Calculated properties

2H-Se2W, missing selenium atom adjacent to selenium-site nitrogen (VSe–NSe), 2H polytype, at the measured lattice, charge -1, atom: Se with 3 W at 2.49 to 2.52 Å, 3.5 Å from the defect | HSE06 ΔSCF on r2SCAN geometries (remark: such values missed their lab check, which had only other elements; the ground state's spin is unsure) | core-level Se 3d binding-energy shift (relative to the perfect crystal): -0.48 eV